compound & symmetry & theory & remark & magnetic moment [μB/atom] \\
\hline
orthorhombic ordered GaSb$_{0.25}$As$_{0.75}$ & Pmc2$_{1}$ & r2SCAN+rVV10 & - & 0.00 \\
K3Bi7Se12 & P-3 & r2SCAN+rVV10 & - & 0.00 \\
Mo$_{2}$GaC MAX phase & P6$_{3}$/mmc & r²SCAN & - & 0.00 \\
Ni2GaSn2 & P-3m1 & r²SCAN & - & 0.00 \\
half-Heusler LiMgBi & - & r2SCAN+rVV10 & - & 0.00 \\
tetragonal ruthenium zirconium antimonide Ru$_{2}$ZrSb & I4/mmm & r²SCAN & the magnetic order is undecided & 0.25 \\
monoclinic ZnNiSb$_{2}$F$_{16}$ & P2$_{1}$/c & r2SCAN+rVV10 & - & 0.00 \\
PbO2 & P-3m1 & rev-vdW-DF2 & - & 0.00 \\
Cr2RuC2 & Cmcm & r²SCAN & - & 0.00 \\
hexagonal Sr-La-Al compound SrLaAl$_{6}$ & P$\bar{6}$m2 & r²SCAN & - & 0.00 \\
tetragonal HfGeS & P4/nmm & r²SCAN & - & 0.00 \\
orthorhombic calcium scandium germanide CaScGe$_{2}$ & Pmmn & r²SCAN & - & 0.00 \\